Within PBE+D3(BJ), orthorhombic BiGaPAs in Pmm2 is found to have a formation energy from the elements of 0.12 eV atom⁻¹. Within SevenNet-l3i5 (machine-learned potential), hexagonal MgZrInC in P6̄m2 is found to have a formation energy from the elements of -0.28 eV atom⁻¹. rhombohedral BaLaSn₂O₆ in R32 was studied in PBE, where its formation energy from the elements equals -2.24 eV atom⁻¹. rhombohedral Hf₄TaC₅ in R3̄m was studied in SevenNet-l3i5 (machine-learned potential), where its formation energy from the elements equals -0.95 eV atom⁻¹. Al4N3As in P3m1 was studied in PET-MAD-S 1.6 (machine-learned potential) (remark: doubtful: it includes the strain energy of another functional's geometry), where its formation energy from the elements equals -0.79 eV atom⁻¹. Within optB88-vdW, trigonal ordered K₁.₅Na₀.₅SeO₃ in P3̄ (remark: doubtful: it includes the strain energy of another functional's geometry) is found to have a formation energy from the elements of -1.66 eV atom⁻¹. Within r2SCAN, Mg3ZnO4 in Pm-3m (remark: doubtful: it includes the strain energy of another functional's geometry) is found to have a formation energy from the elements of -2.67 eV atom⁻¹. K2TaAsO6 in Fm-3m was studied in PBEsol, where its formation energy from the elements equals -2.08 eV atom⁻¹. Ge3Si3N8 in Pm was studied in PET-MAD-S 1.6 (machine-learned potential), where its formation energy from the elements equals -0.74 eV atom⁻¹. Within SevenNet-0 (machine-learned potential), rhombohedral ordered PbHf₀.₅Zr₀.₅O₃ in R3m is found to have a formation energy from the elements of -2.54 eV atom⁻¹. Hf2Zr2Si3Ge in Pm was studied in SevenNet-l3i5 (machine-learned potential), where its formation energy from the elements equals -0.84 eV atom⁻¹. Within LDA, monoclinic ordered In₀.₂₅Ga₀.₅Al₀.₂₅As in Cm is found to have a formation energy from the elements of -0.31 eV atom⁻¹.